First-principles data

## F-43m GaP(110) on Fd-3m C(110), fit 2
r²SCAN+rVV10 results
shortest distance across: 1.84 Å

## Pm-3m MgAg(100) on Cmce Bi2TeO6(010)
r²SCAN+rVV10 results
shortest distance across: 1.95 Å
interface dipole: -2.00 eV